Zr replacing Si near the interface of (100)-oriented orthorhombic Hf0.5Zr0.5O2 on amorphous SiO2, 1.5 Å deep in the a-SiO2 layer measured from interface 1, bonded to 4 O | DFT (r2SCAN) (remark: one site in one model; one charge is only metastable; the same calculation in HSE06 missed its lab check) | (0/-1) charge transition level above the VBM of orthorhombic Hf0.5Zr0.5O2: 4.56 eV